compound  symmetry  functional  result  observed
tetragonal CuPd2Nb  I4/mmm  DFT-r2SCAN  elastic stiffness C11 246 GPa; elastic stiffness C12 200 GPa; elastic stiffness C13 160 GPa; elastic stiffness C33 304 GPa; elastic stiffness C44 92.4 GPa; elastic stiffness C66 127 GPa  -
tetragonal Rh5ZrSc2B2  P4/mbm  DFT-r2SCAN  formation energy -0.91 eV/atom  -
Ca3FeAlSi3O12  Ia-3  DFT-HSE06  calculated electronic band gap 4.13 eV  -
trigonal Li2MgSe2O6  P-3  DFT-HSE06  calculated minimum direct band gap 5.77 eV; calculated electronic band gap Eg with SOC included 5.36 eV  -
orthorhombic AuRb3Ge4  Pmmn  DFT-r2SCAN  energy above the ground-state hull 0.0 meV per atom; cohesion energy 2.96 eV/atom; theoretical density 4.64 g cm⁻³; formation energy E_f calculated with spin–orbit coupling (SOC) -0.315 eV/atom  -
cubic Ga3RhTi  Pm-3m  DFT-r2SCAN  occupation n_4p per Ga atom 2.2; centre of gravity of the occupied Ga 4p states with respect to the Fermi energy -4.20 eV  -
LiInSe2  R-3m  r2SCAN shifted to the HSE06 gap  long-wavelength refractive index 2.71; ion-clamped dielectric constant 7.34; n at 589 nm 2.97; birefringence in the long-wavelength limit 0.067; birefringence at a wavelength of 589 nm 0.079; threshold energy for direct absorption of 1 per micrometer 2.58 eV  LiInSe2 (Pna21): refractive index = 2.2913 (single crystal, at 2000 nm, middle principal value, as-grown crystal, n_Y)
tetragonal AlZr4Ge7  I-4m2  DFT-r2SCAN  color coordinate L* 79; a* (CIELAB colour) 0.00; CIE 1976 b* coordinate 1; CIELAB chroma C* 1  -
Ti6Zn5Sn  Cmmm  DFT-r2SCAN  occupation n_3d per Ti atom 3.1; centre of gravity of the occupied Ti 3d states with respect to the Fermi energy -1.63 eV; occupation n_3d per Zn atom 9.9; centre of gravity of the occupied Zn 3d states with respect to the Fermi energy -7.35 eV; occupation n_5s per Sn atom 1.5; centre of gravity of the occupied Sn 5s states with respect to the Fermi energy -8.36 eV  -
Ag2SiAs2  I-42d  DFT-r2SCAN  closest Si–As contact distance 2.35 Å; closest Ag–As contact distance 2.60 Å  -
rhombohedral Sn4AgSe8  R-3m  r2SCAN+rVV10  occupation n_4d per Ag atom 9.8; centre of gravity of the occupied Ag 4d states with respect to the Fermi energy -4.31 eV; occupation n_5s per Sn atom 1.4; centre of gravity of the occupied Sn 5s states with respect to the Fermi energy -8.00 eV; occupation n_5p per Sn atom 2.0; occupation n_4p per Se atom 4.5  -
hexagonal Al13Au9Ba4  P-6m2  DFT-r2SCAN  imaginary part of the interband dielectric function at 0.5 eV 103; imaginary part of the interband dielectric function at 0.75 eV 58; imaginary part of the interband dielectric function at 1 eV 34; imaginary part of the interband dielectric function at 1.25 eV 26; imaginary part of the interband dielectric function at 1.5 eV 22; imaginary part of the interband dielectric function at 2 eV 14  -